When a thin film exposing the (110) face of iron germanide (Fe2Ge) (about 11 Å thick, with Mn for the outermost Fe) is calculated with LDA, the density of states within about 0.2 eV of the Fermi energy is 1.029 states/eV per atom, the spin polarization P close to the Fermi level is 3.59 % and the maximum local spin moment is 2.118 μ_B. We ran PBEsol on Li substituting for Fe in FeSO4 (Pnma) (1 in 8) and found that its M_tot per cell is 29 μ_B and its maximum local spin moment is 3.539 μ_B.